First-principles data

According to HSE06, BaNiS3 [P63/mmc] (remark: doubtful) has a calculated E_gap of 0.63 eV. According to HSE06+D3(BJ), monoclinic C4H10N12O8 [C2/c] has a calculated E_gap of 4.33 eV. According to HSE06, orthorhombic Ni4Sc2SiGeC2 [Amm2] has a calculated E_gap of 0.00 eV. At the HSE06 level, tetragonal ZnAu6Sc [P4/mmm] (lattice parameters set to TiAu6Zn values) (remark: doubtful: it relaxed to a cell whose proportions differ from the given one's by over 8%) shows a calculated E_gap of 0.00 eV. At the HISS level, tetragonal Al3Co2Cu [I4/mmm] ([100]–[001] shear strain: +6.75%) shows a calculated E_gap of 0.00 eV. According to WC, tetragonal Pt6TaSb [P4/mmm] has a calculated E_gap of 0.00 eV. According to PBEsol, tetragonal Al5Co4Mo [P4/mmm] (-3% (100) biaxial strain) has a calculated E_gap of 0.00 eV. At the HSE06 level, rutile-type WO2 (under an applied pressure of 4.5 GPa) shows a calculated E_gap of 0.00 eV. At the PBEsol level, tetragonal Fr2AsOF5 [I4mm] (under an applied pressure of 6 GPa) shows a calculated E_gap of 2.84 eV. According to optB88-vdW, Ti3Cu2Ga3 [P-62m] has a calculated E_gap of 0.00 eV. At the TASK level, tetragonal AlScMgTe4 [I-4] (under uniaxial strain of -1% in the [110] direction) shows a calculated E_gap of 2.29 eV. According to PBEsol, rhombohedral Cr3Ta3Ge2 [R32] has a calculated E_gap of 0.00 eV. According to HSEsol, MgMnCo2 [R-3m] (on the lattice of MgMnRh2) has a calculated E_gap of 0.00 eV. At the TM level, orthorhombic AlPtLaGe [Cmcm] (under uniaxial strain of -2% in the [010] direction) shows a calculated E_gap of 0.00 eV. At the rVV10 level, Kr [P63/mmc] shows a calculated E_gap of 6.75 eV. Experiment gives Kr (solid, Fm-3m) a band gap of 11.7 eV. According to optB88-vdW, cubic ordered CuI0.75Cl0.25 [P-43m] ((001) in-plane biaxial strain of -1.5%, no out-of-plane cell relaxation) has a calculated E_gap of 1.02 eV. At the TM level, alpha-CF4 shows a calculated E_gap of 9.27 eV. According to r2SCAN, monoclinic CuAg [P21/m] has a calculated E_gap of 0.00 eV. At the HSE06 level, hexagonal Ga4SiC4 [P63mc] (+0.75% (0001) biaxial strain) shows a calculated E_gap of 1.70 eV. At the HISS+SOC level, VWB4 [Pmmm] shows a calculated E_gap of 0.00 eV. According to BEEF-vdW, monoclinic Al3Cu2CoHfScLi [Pm] has a calculated E_gap of 0.00 eV. According to PBEsol, orthorhombic GeSi5 [C222] has a calculated E_gap of 0.35 eV. According to HSE06, Zr3Co3Zn2Hg [Amm2] (Amm2 order with 50% unlike pairs) has a calculated E_gap of 0.00 eV. According to PBEsol, orthorhombic HfBi2Cu2O4SeS [Cmcm] has a calculated E_gap of 0.44 eV.